DFT results

We ran r2SCAN+rVV10 on Fm-3m Rh (100) covered by Pnma CaZrO3 (100) (remark: an idealized interface; this method failed its lab check) and found that its frozen-ion inverse interfacial capacitance is -1.2 m²/F and its clamped-ion EOT penalty is -0.4 angstrom.
We ran r2SCAN+rVV10 on Pnma NiSi (001) covered by P4_2/nmc ZrO2 (001) (remark: an idealized interface; this method failed its lab check) and found that its frozen-ion inverse interfacial capacitance is 0.0 m²/F and its clamped-ion EOT penalty is 0.0 angstrom.
When P63/mmc BN(0001) on Fm-3m TaN(100), which rearranged is calculated with r2SCAN+rVV10 (remark: an idealized interface; this method failed its lab check), the frozen-ion inverse interfacial capacitance is -5.8 m²/F and the clamped-ion EOT penalty is -2.0 angstrom.
We ran r2SCAN+rVV10 on Fm-3m NiSi2 (111) covered by P6_3/m Si3N4 (0001) (remark: an idealized interface; this method failed its lab check) and found that its frozen-ion inverse interfacial capacitance is 0.8 m²/F and its clamped-ion EOT penalty is 0.3 angstrom.
When Fm-3m Ag (111) covered by Aea2 Si2CN4 (100) is calculated with r2SCAN+rVV10 (remark: an idealized interface; this method failed its lab check), the frozen-ion inverse interfacial capacitance is -2.3 m²/F and the clamped-ion EOT penalty is -0.8 angstrom.
When P6_3/mmc Ru (10-10) covered by P4/nmm LaOBr (001) is calculated with r2SCAN+rVV10 (remark: an idealized interface; this method failed its lab check), the frozen-ion inverse interfacial capacitance is -1.6 m²/F and the clamped-ion EOT penalty is -0.5 angstrom.
When Fm-3m Au (110) covered by Pnma YScO3 (001) is calculated with r2SCAN+rVV10 (remark: an idealized interface; this method failed its lab check), the frozen-ion inverse interfacial capacitance is 0.3 m²/F and the clamped-ion EOT penalty is 0.1 angstrom.
When Pm-3m NiAl (111) covered by P-3m1 La2O3 (0001) is calculated with r2SCAN+rVV10 (remark: carriers leaked into the film; an idealized interface; this method failed its lab check), the frozen-ion inverse interfacial capacitance is -2.1 m²/F and the clamped-ion EOT penalty is -0.7 angstrom.